formula; symmetry; method; shear modulus G [GPa]; Young modulus [GPa]
Al₅Co₆Mn; P3̄m1; DFT (r2SCAN); 113; 282
luzonite-type Ga₃InP₄; P4̄3m; DFT (r2SCAN); 50; 124
Mn₈Y₇SbTe₈O₄₈; P1̄; r2SCAN+U; 69; 179
HfZr15O32; I-42m; DFT (r2SCAN); 70; 187
BeGd₂Si₃; Fmmm; DFT (r2SCAN); 79; 186
TaCd₈Hg₇Se₈S₈; P1; r2SCAN+rVV10; 12; 35
LuCrO4; I41/a; r2SCAN+U; 65; 173
Li8Nb2O9; P-1; DFT (r2SCAN); 71; 174
TaTiFeO₆; P4₂nm; r2SCAN+U; 109; 281
Cu₅PdLa₃; P6̄2m; DFT (r2SCAN); 19; 52
HgCa₂Se₃; Cc; r2SCAN+rVV10; 5; 15
AlMnZr; Amm2; DFT (r2SCAN); 83; 194
Mg₄BaSi₃; P4/mmm; DFT (PBEsol); 43; 103
USrBa₂O₆; P2₁/c; DFT (r2SCAN); 41; 108
Sn₂₄BePb₇Te₃₂; R3m; DFT (r2SCAN); 19; 46
FeIr4; I4/m; DFT (r2SCAN); 177; 449
Pd₅Li₇; C2/m; DFT (r2SCAN); 17; 47
C2O2N2Br2; P21/c; r2SCAN+rVV10; 5; 13
Cd₄HoCa; Immm; DFT (r2SCAN); 30; 76
Sn₄Pd₆Na; P6̄m2; DFT (r2SCAN); 16; 47
CoP₂ (cobalt diphosphide); P2₁/c; r2SCAN+rVV10; 140; 333
pyrochlore ytterbium dititanate; -; DFT (r2SCAN); 110; 280
RuIn₂₄As₇Se₂₄; P1; r2SCAN+rVV10; 18; 46
MoTe2; P21/m; r2SCAN+rVV10; 18; 46